Calculated properties

r²SCAN on r²SCAN+rVV10 geometries run on (101)-oriented α-cristobalite SiO2 with surface concentrations of 2.4 × 10¹⁴ OSi(CH3)3/cm² and 2.4 × 10¹⁴ OH/cm², C atom (in C5H5F3O2; bonded to 3 F and C) of reacted trifluoroacetylacetone (enol) (turned into C6H8F3O2 (with CH3 from the slab, on Si)), 0.61 nm⁻² coverage (remark: one of several forms of this termination; other products may be lower) finished: Bader charge on C in the ground state = 1.82 e, q_Bader(C) with the core hole (hole charge included) = 0.90 e, Bader electron gain ΔN of the adsorbate in response to core ionization (overestimates the transferred charge) = 0.21
PBEsol on r²SCAN geometries run on initially bare Mo(100), then modified (added F: 7.6 per nm²), recoil ejection of MoF from the surface, kick along the outward normal to the group MoF as a whole with ligands that it shared with its neighbours, which has 9 Mo-Mo, 1 Mo-F and 1 F-Mo bonds to the surface and whose Mo lies 1.52 Å below the highest atom, 0.79 nm² cell at 0 K (remark: the same calculation in r2SCAN missed its lab check on differences between elements' cohesive energies) finished: rigid separation energy of neutral MoF from the surface (no atoms relaxed) = 9.18 eV
DD-RSH-CAM run on luzonite Ga3AlAs4 (P-43m), interstitial Mg, an ordered alloy finished: minimum Mg–As interatomic distance in charge state +2 = 2.53 Å
RPBE run on one adsorbed C atom on an Re(0001) substrate (remark: the same calculation in r2SCAN+rVV10 missed its lab check on barriers) finished: lowest hopping diffusion barrier = 0.434 eV
r²SCAN+rVV10 run on one adsorbed Na atom on an Pt(100) substrate finished: nearest-neighbour distance to Pt at the saddle point for the most facile hop = 2.84 Å, transition-state height above the clean surface's topmost atom, for the lowest-barrier hop = 2.45 Å, Bader charge at the saddle point for the most favorable hop = 0.88 e, adatom local spin magnetic moment, magnitude, by Hirshfeld analysis at the saddle of the minimum-barrier hop = 0.00 μ_B
PBEsol ΔSCF on r²SCAN+rVV10 geometries run on monoclinic HfO2(001) after amination, with bridge-bonded NH2 at 3.8 nm⁻² and bridge-bonded OH at 3.8 nm⁻², O atom (in HO2; bonded to H and O; donating an H bond to O) of reacted O3 (split into HO2 (with H from the slab, on Hf) and H2NO (with NH2 from the slab, with no bond to the surface)), 0.95 nm⁻² coverage (remark: not checked against measurements; the surface is metastable, as it has a lower form; other products may be lower; less sure, as electrons probably drifted into a level that the hole pulls down) finished: ΔBE O 1s (ref. O bonded to 2 O in gas-phase O3) = -9.78 eV
ωB97X-D3(BJ) run on gaseous Y(NH2)(OEt)2, name: amidodiethoxoyttrium finished: zero-point vibrational energy (ZPVE) = 4.459 eV
LAK on r²SCAN geometries run on amorphous ternary oxide containing gallium and zinc in a mole ratio of 1 to 5, O atom (bonded to 2 Ga and 1 Zn; 3.10 Å from the defect) at interstitial H (charge -1; as H on metal; nearest metals Zn at 1.6 Å, Zn at 1.8 Å, Zn at 3.1 Å, Zn at 3.2 Å and Ga at 3.3 Å) (remark: such values missed their lab check; a learned potential made the glass; usually not the lowest form at this charge) finished: ¹⁷O quadrupolar coupling constant C_Q = 3.35 MHz
PBEsol run on 2H-WSe2, O dopant on a Se site next to a P dopant on a Se site (O_Se–P_Se), 2H stacking, experimental cell dimensions, defect charge -1, trigonal C3v configuration finished: average O–W bond length over 3 bonds to the defect O = 2.068 Å, average P–W bond length over 3 bonds to the defect P = 2.444 Å
PBEsol on HSE06 geometries run on SiO2/GaN structure with polar interfaces, N vacancy (charge +1; 1.3 Å into the GaN from the interface at the Ga face (0001) of GaN; nearest its centre are O at 0.1 Å, Ga at 2.0 Å and Ga at 2.0 Å) in a stack (remark: atoms' shifts narrowly missed their lab check; one small model of the interface; atoms move off their sites) finished: change in initial-state O 1s binding energy caused by the defect at one atom 0.1 Å from its centre = 2.87 eV, defect-induced Ga 2p core-level binding energy shift (initial-state approximation, mean of 2 atoms at 2.0 Å from the defect centre, lower-valued of 2 groups there) = 0.64 eV, initial-state ΔBE(Ga 2p) due to the defect (single atom, higher ΔBE of 2 site types 2.0 Å from defect center) = 0.72 eV, change in initial-state Ga 2p binding energy caused by the defect at one atom 2.3 Å from its centre = 1.20 eV, change in initial-state O 1s binding energy caused by the defect at one atom 3.0 Å from its centre = 0.71 eV, average initial-state N 1s BE shift due to the defect for 2 atoms 3.1 Å from its center = 0.45 eV
LAK ΔSCF on r²SCAN geometries run on non-crystalline InGaZnO4, Ga atom (neighbours O at 1.90, 1.90, 1.94 and 2.03 Å; H at 1.66 Å; nearest metal Ga at 2.82 Å; 1.66 Å from the defect) at an O vacancy holding one H (charge -1; as H on metal; the missing O was bonded to 2 Ga and 1 Zn; nearest metals Ga at 1.4 Å, Zn at 1.9 Å, Ga at 2.3 Å, Ga at 3.0 Å and Zn at 3.4 Å) (remark: not checked against measurements; a learned potential made the glass; it may ionize in a larger cell; metals trap two of the electrons, and in HSE06 such forms are almost never as stable as charge +1; without the cell's charged background, about 0.2 eV higher per unit of positive charge) finished: core-electron binding energy shift ΔCEBE of Ga 2p from the Ga mean in the defect-free film = -0.20 eV
transition-state theory with Eckart tunneling on ωB97M-V//ωB97X-D3(BJ) run on gas-phase formation of Ta(CH3O)(CH3)3Cl and HCl from Ta(CH3)3Cl2 and CH3OH by protonolysis (remark: this method missed its lab check on rates) finished: base-10 logarithm of the limiting high-pressure rate constant k_∞ in cm³ molecule⁻¹ s⁻¹ at 100 °C = -17.0, base-10 logarithm of the limiting high-pressure rate constant k_∞ in cm³ molecule⁻¹ s⁻¹ at 200 °C = -16.4, base-10 logarithm of the limiting high-pressure rate constant k_∞ in cm³ molecule⁻¹ s⁻¹ at 300 °C = -15.9, base-10 logarithm of the limiting high-pressure rate constant k_∞ in cm³ molecule⁻¹ s⁻¹ at 400 °C = -15.5
RPBE//rev-vdW-DF2 run on the reaction SiHOC(CH3)(CHC(CH3)(O))* → SiOC(CH3)(CHC(CH3)(O))* + H* on Co/Si-terminated CoSi2(110) (remark: not checked against measurements) finished: surface reaction energy ΔE, each adsorbate in its own cell = -0.10 eV
HSE06 ΔSCF on r²SCAN geometries run on amorphous In-Ga oxide (In:Ga = 1:2), O atom (neighbours Ga at 1.87 Å (which has 4 O), Ga at 1.88 Å (4 O), Ga at 1.97 Å (4 O)), defect-free, quenched sample 8 (remark: not checked against measurements; a learned potential made the glass) finished: core-electron binding energy shift ΔCEBE of O 1s from the O mean in the defect-free film = 1.03 eV
ωB97M-V//ωB97X-D3(BJ) run on gas-phase protolysis Ni(CH2CHCH2)Cp + PH3 → Ni(CH2CHCH2)(PH2) + CpH (remark: this method missed its lab check on activation energies; the saddle lies below the separated products) finished: enthalpy barrier at 298 K with respect to the free reactants on the singlet potential energy surface = 102.8 kJ mol⁻¹
rev-vdW-DF2 run on Al(iPr-amd)(C2H5)2 adsorbate on the Al-terminated (100) surface of NiAl, iPr-amd: N,N'-diisopropylacetamidinate (remark: this method missed its lab check on binding energies; a bond is so stretched that an adsorbate may be little more than its pieces) finished: G_ads (harmonic), 10 Pa, 200 °C = -0.44 eV, G_ads (harmonic), 10 Pa, 300 °C = -0.07 eV, G_ads (harmonic), 10 Pa, 400 °C = 0.30 eV